Computed values

When O2 on a monolayer of Mo on W(110), with oxygen at 3/8 ML, beside the pair is calculated with the mean of r2SCAN and BEEF-vdW, the O2 dissociation barrier is 0.00 eV, the O2 dissociative adsorption energy is -7.29 eV and the work function before O2 arrives is 5.03 eV.
We ran the mean of r2SCAN and BEEF-vdW on O2 on the oxygen-precovered (111) surface of rhodium (1/2 monolayer O) and found that its O2 dissociation barrier is 0.45 eV, its O2 dissociative adsorption energy is -1.57 eV and its work function before O2 arrives is 6.44 eV.
We ran BEEF-vdW (VASP, free layers: 2, k points: 12, layers: 6) on O2 on the oxygen-precovered (0001) surface of osmium (1/4 monolayer O) and found that its O2 dissociation barrier is 0.00 eV, its O2 dissociative adsorption energy is -3.69 eV and its work function before O2 arrives is 5.51 eV.
We ran BEEF-vdW (Quantum ESPRESSO) on O2 on (111)-oriented platinum strained by +2%, with an oxygen adlayer of 3/4 monolayer and found that its O2 dissociation barrier is 1.42 eV, its O2 dissociative adsorption energy is 0.65 eV and its work function before O2 arrives is 6.72 eV.
We ran r2SCAN (our DFT code, free layers: 2, k points: 12, layers: 4) on O2/Ir(111) (clean surface) and found that its O2 dissociation barrier is 0.00 eV, its O2 dissociative adsorption energy is -3.44 eV and its work function before O2 arrives is 5.55 eV.
When O2 on the oxygen-precovered (0001) surface of ruthenium (3/4 monolayer O) is calculated with the mean of r2SCAN and BEEF-vdW, the O2 dissociation barrier is 0.34 eV, the O2 dissociative adsorption energy is -2.93 eV and the work function before O2 arrives is 6.53 eV.